At the r2SCAN+rVV10 level, Cd2MgS3 (space group P63mc) shows a computed direct band gap of 2.118 eV.

According to DFT-HSE06, Be1 Br1 Cl2 Cs1 (space group Cc, monoclinic) (uniaxial ε_[100] = +2.4%, ε_⊥ = 0) has a computed direct band gap of 6.395 eV.

At the DFT-HSE06 level, Al4 As6 B1 Ga1 (space group Cm, monoclinic) shows a computed direct band gap of 1.359 eV.

According to GW (G₀W₀@HSE06), Pt1 S4 Se2 Sn2 (space group C2/m, monoclinic) (-1% (100) biaxial strain) has a computed direct band gap of 2.232 eV.

According to DFT-HSE06, Mg2Cd3S4Se (space group R3m) has a computed direct band gap of 2.118 eV.

According to r2SCAN+D3(BJ), Ga3TeSe2 (space group Cm) (+1% biaxial strain in the (001) plane) has a computed direct band gap of 1.190 eV.

According to DFT-HSE06, the tin oxide SnO2 (space group I4/m, tetragonal) (cell parameters taken from PbO2) has a computed direct band gap of 2.739 eV. As measured, unstrained SnO2 (rutile, P42/mnm) has a band gap of 3.5 eV.

According to LAK, the strontium cadmium oxide Sr2CdO3 (space group P-3m1, trigonal) (cell parameters taken from Ca2CdO3) has a computed direct band gap of 3.944 eV.